hydroxylated m-HfO<sub>2</sub>(-111) slab with 2.3 singly coordinated and 2.3 bridge-bonded OH groups per nm² of surface, F atom (bonded to C, and to Hf of the surface) of intact adsorbed hexafluorobutadiene, 0.76 nm⁻² coverage by HSE06 ΔSCF on r2SCAN+rVV10 geometries (remark: not checked against measurements; a bond of the surface opens) -> ΔBE(F 1s) vs. F bonded to C at 1.31 Å in C<sub>4</sub>F<sub>6</sub>(g) -1.29 eV